Calculated properties

- the product complex of the gas-phase abstraction InF3 + SiH3 → InF2 + SiH3F, doublet: PW6B95-D3(BJ)//ωB97X-D3(BJ) (remark: not checked against measurements) ΔH(298 K) relative to separated reactants -244.0 kJ/mol
- c-silicon, zinc–oxygen complex (Zn(Si)–O(i)), in its lowest form at each charge: r²SCAN (remark: the pair may not be bound) minimum eigenvalue of the elastic dipole tensor P(q = -2), electron chemical potential at the VBM (positive for a defect that expands the host) 2.5 eV, middle eigenvalue of the elastic dipole tensor, charge state -2, E_F at the valence band maximum (positive for lattice expansion) 2.6 eV, most positive principal value of the elastic dipole tensor for charge state -2, Fermi level pinned at the VBM (positive for an expansive defect) 16.2 eV
- titanium monosilicide (TiSi) (space group Pnma), self-supporting film (orientation (100), thickness 0.65 nm), 8 atomic layers, both faces Ti-terminated and cut 0.86 Å above the next Si layer, 300 K, current along [001]: RPBE on rescaled r2SCAN geometries (remark: not checked against measurements; very sensitive to the Fermi level) conductance per unit width in the ballistic limit (Fermi energy shifted by -0.2 eV) 4.30 G₀/nm, conductance per unit width in the ballistic limit (Fermi energy shifted by -0.1 eV) 1.81 G₀/nm, conductance per unit width in the ballistic limit (Fermi energy shifted by +0.1 eV) 3.17 G₀/nm, conductance per unit width in the ballistic limit (Fermi energy shifted by +0.2 eV) 5.13 G₀/nm
- pristine TiN(100), reaction MoF6 → MoF5* + F* at a full inhibitor layer of aniline (bound by aniline → C6H6N* + ½ H2; 4.5 per nm²), less one molecule per cell,, 1.78 nm² cell, gas at 10 Pa: transition-state theory on rev-vdW-DF2//r2SCAN+rVV10 (remark: not checked against measurements; from a constrained structure, not a true saddle; the adsorbed precursor is ionized, so this holds only at about one per cell; the rate leaves out the wait in a deeper state, so may be far too fast; the top may be a constrained point on the way into the layer; with estimated vibrations) log10(r_net / s⁻¹) per site at 250 °C, competing reactions neglected 4.2, log10(r_net / s⁻¹) per site at 400 °C, competing reactions neglected 4.1, log10(r_net / s⁻¹) per site at 550 °C, competing reactions neglected 4.1
- one hydrogen atom at an oxygen vacancy site in a-InGaZnO4 (cooling rate of 3 K/ps), charge +1, with H bonded to Ga at 1.70 Å, Zn at 1.79 Å, In at 2.41 Å, and 2.76 Å from the nearest O: r²SCAN (remark: a learned potential made the glass; this method's wavenumbers just missed their lab check) highest H vibrational frequency in the harmonic approximation 1415 1/cm, Bader charge of the hydrogen atom -0.47 e
- gas-phase dissociative electron attachment e⁻ + EtNH2 → CH3CHNH2 + H⁻, parent molecule: ethylamine: B2GP-PLYP-D3(BJ)//ωB97X-D3(BJ) (remark: not checked against measurements) 0 K thermochemical threshold energy 3.26 eV
- tetragonal (P42/nmc) phase of HfO2 doped with Nd on 18.8% of cation sites, with 4.69% of the O sites vacant for charge compensation, stress-free, one quasi-random Hf26Nd6O61 cell: HSE06 on r2SCAN+rVV10 geometries (remark: not checked against measurements; the polar phase is strongly distorted; the tetragonal cell is distorted, and is tetragonal only on average; nearer to cubic than to tetragonal; 4f levels left out) highest occupied level relative to that of the polar Pca2_1 phase, aligned at the anions 0.14 eV, conduction band edge relative to that of the polar Pca21 phase, with levels aligned at the anions 0.57 eV
- aluminum antimonide (AlSb) (space group F-43m), oxygen in an interstitial position (O(i)), charge -2, no free-carrier scattering, 1e20 defects/cm³: r2SCAN + T-matrix and Boltzmann transport (remark: this method missed its lab check on dopants that give free carriers; the defect's scattering is probably a little low) phonon thermal conductivity at 200 K 24.2 W/m·K, phonon thermal conductivity at 400 K 15.1 W/m·K, phonon thermal conductivity at 600 K 11.3 W/m·K
- the reaction CH3NH2* → CH3NH* + H* on Hf/N-terminated HfN(100): RPBE//rev-vdW-DF2 (remark: the program warned about an electronic state; the barrier may be too low, as DFT didn't follow the whole path) intrinsic activation energy of the surface step, from the adsorbed reactant 1.10 eV, saddle-point energy with respect to the gaseous reactant 0.55 eV
- monoclinic (P21/c) ZrO2 with Sr on 3.12% of the cation sites and compensating vacancies on 1.56% of the O sites, clamped to the polar phase's (001) plane at -3% biaxial strain, in its own lowest orientation, one quasi-random Zr31SrO63 cell: GGA-PBEsol (remark: not checked against measurements) shortest axis of the pseudocubic unit cell 4.904 angstrom, intermediate pseudocubic lattice parameter 5.109 angstrom, longest pseudocubic lattice constant 5.426 angstrom
- CsCl-type ruthenium aluminide, silver incorporated on the ruthenium sublattice (AgRu): r²SCAN (remark: not checked against measurements) relaxation volume 3.6 Å^3, slope of the defect formation energy versus biaxial strain in the (001) plane (tensile positive) -54 meV/%, slope of defect formation energy vs. axial tensile strain, uniaxial stress in the [100] direction -18 meV/%
- reaction Rh(acac)(CO)2* → Rh(CH3C(O)CHC(CH2)O)(CO)2* + H* on Rh(111) precovered with 6.4 CH3 per nm², 1.57 nm² cell, acac: acetylacetonate: r2SCAN+rVV10//rev-vdW-DF2 (remark: the same calculation in rev-vdW-DF2 missed its lab check on clean surfaces' barriers; the barrier may be too high, as the path starts above the reactants' lowest state; the slab's lower magnetic state isn't used) intrinsic activation energy of the surface step, from the adsorbed reactant 1.10 eV, saddle-point energy with respect to the gaseous reactant -1.80 eV, E_TS(covered) − E_TS(clean), both relative to the gas phase 1.82 eV
- an O vacancy near the interface of amorphous HfO2 on amorphous Al2O3, 0.9 Å into the amorphous Al2O3 from interface 1, total charge 0, reaction: the O vacancy + H2 → 2 H on its cations: HISS (remark: one path at one site in one model; not checked against measurements) activation barrier in the forward direction 0.30 eV
- reactant complex of the gas-phase reaction MoH2Cp2 + B(OH)(OSiH3)2 → MoH(OB(OSiH3)2)Cp2 + H2, singlet; second reactant: a molecular model of boron's hydroxyl; surface modeled: silica: ωB97X-D3(BJ) hydrogen–hydrogen distance for the bond formed by the reaction 1.77 angstrom, H–H Mayer bond order (bond formed in the reaction) 0.06
- TiSi2 (space group Cmcm), interstitial H, another low site, H next to 2 Si and 3 Ti, 1.77 Å from the nearest ideal Si site: PBEsol on rescaled r2SCAN geometries (remark: not checked against measurements) ΔE without ZPE vs. the lowest-energy r2SCAN site (H next to 2 Si and 2 Ti) 0.01 eV
- tetragonal (P42/nmc) HfO2 with Ca on 3.12% of the cation sites and compensating vacancies on 1.56% of the O sites, clamped to the polar phase's (111) plane at +3% biaxial strain, in its own lowest orientation, one quasi-random Hf31CaO63 cell: r²SCAN (remark: the same calculation in r2SCAN+rVV10 missed its lab check; the tetragonal cell is distorted, and is tetragonal only on average) mean static dielectric constant at fixed strain 26.1, static relative permittivity perpendicular to the film plane, strain held fixed, 4-fold axis inclined about 55° to the normal 22.8, lowest principal static dielectric constant at constant strain 21.3, intermediate principal value of the clamped static dielectric tensor 25.8, greatest principal value of the static relative permittivity tensor at zero strain change 31.3